[HSE06] Ga1 In1 O4 Zn1 (space group R3m, No. 160), Ge at the In position: distance between Ge and its nearest neighbor O in the +1 charge state = 1.95 angstrom, displacement of Ge from the lattice site in charge state +1 = 0.00 angstrom
[PBE0-D3(BJ)//ωB97X-D3(BJ)] gaseous SiH(vinyl), name: hydrido(vinyl)silicon (remark: not checked against measurements): vertical IE = 8.50 eV, first adiabatic ionization energy = 8.06 eV, vertical EA = 1.02 eV, adiabatic electron affinity (AEA) = 1.14 eV, anion VDE = 1.16 eV